Within GGA-PBEsol, triclinic Hg₃Mg₂Zn₂Se₇ [P1] is found to have a compression modulus of 53 GPa.
TiIrRuGe [I-4m2] was studied in r²SCAN (remark: without LO-TO splitting), where its highest Γ-point phonon frequency equals 262 cm⁻¹.